{"compound": "N-on-O substitutional defect near the amorphous Al2O3/amorphous InGaZn4O7 heterointerface", "system": "2.3 Å into the amorphous Al2O3 from interface 1, at a site bonded to 4 Al", "method": "r2SCAN meta-GGA", "remark": "one site in one model; the same calculation in HSE06 missed its lab check", "ε(0/-1) − E_VBM, a-InGaZn4O7 [eV]": 1.25}
{"compound": "amorphous Ga-Zn oxide (Ga:Zn = 1:1)", "system": "O atom (bonded to 2 Ga and 1 Zn; 3.93 Å from the defect) at an O vacancy (charge 0; the missing O was bonded to 1 Ga and 3 Zn; nearest metals Zn at 1.6 Å, Zn at 1.6 Å, Zn at 1.9 Å, Ga at 2.2 Å and Ga at 3.2 Å)", "method": "LAK on r2SCAN geometries", "remark": "such values missed their lab check; a learned potential made the glass; the sign means little, as η is near 1", "C_Q (e²qQ/h) of ¹⁷O [MHz]": -4.07}
{"compound": "zinc-blende ZnS(110), with one H2S for each top Zn, a third of them split into SH and H", "system": "C atom (in C2H6S; bonded to 2 H, C and S) of reacted EtSH (bonded to the surface, from which H2S came loose), coverage 0.82 per nm²", "method": "PBEsol ΔSCF on r2SCAN+rVV10 geometries", "remark": "not checked against measurements; the surface is metastable, as it has a lower form; other products may be lower", "ΔBE(C 1s) relative to C bonded to 2 H, C and S in gaseous C2H5SH [eV]": -1.22}
{"compound": "reactant complex of the gas-phase protolysis Cu(iPr-amd) + CH3CH(CH3)OH → Cu(CH3CH(CH3)O) + HiPr-amd", "system": "singlet; HiPr-amd: N,N'-diisopropylacetamidine, iPr-amd: N,N'-diisopropylacetamidinate", "method": "PBE0-D3(BJ)//ωB97X-D3(BJ)", "remark": "not checked against measurements", "ΔH(298 K) relative to separated reactants [kJ/mol]": -96.8}
{"compound": "bare RuAl(110)", "system": "ordered monolayer of the phosphonic acid C6H7O3P (R-PO(OH)2 → RPO3* + H2, R = phenyl)", "method": "rev-vdW-DF2", "remark": "not checked against measurements; r2SCAN+rVV10's magnetism here may be an artefact; a small difference, which magnifies errors; at one density or more, the molecules pull a cation off the surface, and may etch it", "incremental reaction energy per added molecule (3.19 → 3.99 nm⁻², negative if exothermic) [eV]": 0.1}
{"compound": "4H-SiC", "space_group": "P63mc", "system": "Mg on Si's site next to N on C's site, 4H polytype, charge -1, on the Si site with 4 C at 1.88 to 1.89 Å and the C site with 4 Si at 1.88 to 1.90 Å, atom: Mg with 3 C at 2.07 to 2.09 Å and 1 N at 2.09 Å, part of the defect", "method": "HSE06 ΔSCF on r2SCAN geometries", "remark": "such values missed their lab check, which had only other elements; the frozen core may make Mg's shifts 10 to 20% too large", "Mg 2p core-level shift with respect to Mg_Si in the -2 charge state [eV]": 1.00}
{"compound": "Ti substituting for Al, with H added, near the a-Al2O3/a-InGaZnO4 interface", "system": "1.3 Å into the amorphous Al2O3 from interface 1", "method": "HSE06 hybrid DFT", "remark": "one site in one model; the passivant doesn't stay bonded at the defect; its depth differs with its charge", "spin-only total magnetic moment of the supercell, charge state +2 [μB]": 0.00}
{"compound": "zinc-blende SiGe", "system": "Si-site Sb next to the Si vacancy (Sb_Si–V_Si), an ordered alloy, net spin 0 μB at charge +1 and 1 μB at charge 0", "method": "r2SCAN meta-GGA", "remark": "the same atoms are lower as another defect; the spin is unsure; such energies were too low in their lab check", "vertical emission energy for recombination of a conduction band electron with the defect in charge state +1 [eV]": 0.64, "Franck-Condon photoionization energy for electron release from charge 0 [eV]": 0.73, "vertical photoionisation energy for hole release from charge state +1 [eV]": 0.13}